Calculated properties

formula & symmetry & system & method & remark & principal ¹⁷⁷Hf hyperfine value (smallest in size) [MHz] & principal ¹⁷⁷Hf hyperfine value (middle in size) [MHz] & principal ¹⁷⁷Hf hyperfine value (largest in size) [MHz] \\
\hline
monoclinic HfO2 & P21/c & In_Hf–Zr_Hf center, charge 0, spin 1/2, about C1 symmetry, nucleus: Hf with 7 O at 2.05 to 2.24 Å, 2.11 Å from the atom with the most spin & HSE06 & the isotropic part lacks core polarization & -15.0 & -15.5 & -17.2 \\